Computed values

formula & symmetry & system & theory & remark & result \\
\hline
La$_8$Te & P$\bar{6}$2m, hexagonal & - & r²SCAN & - & N(E$_F$) 1.34 per eV per atom \\
ordered LaIn$_{0.8}$Al$_{0.2}$ & P4/mmm, tetragonal & - & r²SCAN & - & lightness (L*) 82; CIELAB red-green coordinate a* -4; b* (CIELAB color) -1; CIELAB chroma C* 5 \\
La$_2$Rh$_3$IrP$_4$ & P$\bar{4}$m2, tetragonal & - & r²SCAN & - & elastic shear modulus 77.2 GPa; tensile modulus 201 GPa; lateral contraction ratio ν 0.30; ρ 8.86 g/cm3; bulk modulus of elasticity 166 GPa; universal elastic anisotropy (A$_U$) 0.16 \\
RbScSnI$_6$ & P312, trigonal & - & r²SCAN+rVV10 shifted to the HSE06 gap & - & lowest photon energy with direct absorption coefficient α$_{dir}$ ≥ 1 μm⁻¹ 2.97 eV; calculated absorption onset relative to the band gap 0.06 eV; lowest photon energy with direct absorption coefficient α$_{dir}$ ≥ 10 μm⁻¹ 2.97 eV; α at 589 nm (direct transitions only) 0.00 per μm; ideal solar conversion efficiency of a 0.5 micron thick PV cell without phonon-assisted absorption 4.0 % \\
AgTaS$_2$ & P6$_3$/mmc, hexagonal & - & r²SCAN & metallic, and in good metals electrons carry most of the heat & K/G 2.79; longitudinal sound velocity 4.43 km/s; transverse wave speed c$_T$ 2.18 km/s; Debye velocity 2.45 km/s; θ$_D$ 274 K; minimum lattice thermal conductivity κ$_{min}$ 0.69 W/m-K \\
Sc$_6$Ru$_5$Sn & Immm, orthorhombic & 119Sn Mössbauer effect & r²SCAN & - & Sn isomer shift δ (vs. CaSnO$_3$ or SnO$_2$) 1.73 mm/s; ΔE$_Q$(Sn) -0.33 mm/s; EFG V$_{zz}$ (Sn) 3.96 ×10²¹ V/m²; EFG asymmetry parameter η at the Sn site 0.30 \\
C$_{22}$H$_{12}$N$_6$NiS$_4$ & P$\bar{1}$, triclinic & - & r²SCAN+rVV10 & - & density of states effective mass for electrons 3.3 m0; 300 K effective density of conduction-band states N$_C$ 1.5e+20 per cm³; energy separation to the next conduction band of the same spin 0.21 eV; hole mass 2.4 m0; hole DOS mass m$_{dh}$ 3.2 m0; VB effective density of states at 300 K 1.5e+20 per cm³ \\
TeSe & I4/m, tetragonal & - & r²SCAN+rVV10 & - & width of the hyperbolic region 0.00 eV; mean imaginary dielectric constant ε₂ due to interband transitions at wavelengths of 800 to 2500 nm 33 \\
Ba$_2$RhSn$_2$ & C2/m, monoclinic & - & r²SCAN & - & mean imaginary dielectric constant ε₂ due to interband transitions at wavelengths of 800 to 2500 nm 22 \\
SrMgPdGe2 & I-4m2 & - & r²SCAN & - & real part of the dielectric constant at a wavelength of 633 nm 2.9; dielectric loss factor ε″ at 633 nm wavelength 13 \\
CuFeCr$_2$O$_7$ & P1, triclinic & - & r²SCAN+U & - & magnetic polarization J 0.27 T \\
Ni6GaAs & P4/mmm & - & r²SCAN & - & magnetic moment per atom 0.06 μB per atom \\